Calculated properties

Within BEEF-vdW, TcMo₂B₂ in P4/mbm (compare: mixture) is found to have a formation energy in BEEF-vdW of -0.380 eV per atom, a spread of the formation energy over BEEF-vdW's ensemble of 0.105 eV per atom, a spread of the energy above the mixture of its competing phases of 6 meV per atom and a share of the ensemble in which it lies below the mixture of its competing phases of 0.0 %.

Li₄BH₄I₃ in P6₃mc was studied in r2SCAN, where its calculated band gap equals 5.4 eV.